Calculated properties

Al-site Mg near the a-Al2O3/a-InGaZnO4 interface, within a-Al2O3, 0.5 Å beyond interface 2, first shell of 4 O by HISS (remark: one site in one model; shallow levels aren't counted) -> stable charge with the Fermi level at the VBM of amorphous InGaZnO4 1 e, stable charge with the Fermi level at the CBM of amorphous InGaZnO4 -1 e
N on O's site with added H near the interface of amorphous SiO2 on amorphous InGaZnO4, 6.3 Å into the amorphous InGaZnO4 from interface 2 by HISS (remark: one site in one model; shallow levels aren't counted; the passivant doesn't stay bonded at the defect; includes a wider rearrangement of the stack; a more oxidized form may be more stable) -> stable charge with the Fermi level at the VBM of amorphous InGaZnO4 6 e, stable charge with the Fermi level at the CBM of amorphous InGaZnO4 0.00 e
Hf-site Zn near the a-HfO2/a-InGaZnO4 interface, within a-HfO2, 5.5 Å beyond interface 2, first shell of 7 O by HSE06 (remark: one site in one model; shallow levels aren't counted) -> stable charge with the Fermi level at the VBM of amorphous InGaZnO4 0.00 e, stable charge with the Fermi level at the CBM of amorphous InGaZnO4 -2 e